Compound & Symmetry & System & Theory & Remark & Result \\
\hline
ZrSnS$_{2}$Se$_{2}$ & P2/m & two-dimensional (2D) nanosheet, 1L & DFT (PBEsol) & doubtful & DOS within ~0.2 eV of E$_{F}$ 0.162 states/eV per atom \\
Sc$_{3}$RuC$_{4}$ & Immm & (100) face, 4.9-Å-thick slab & DFT-LDA & - & electron work function 3.3 eV \\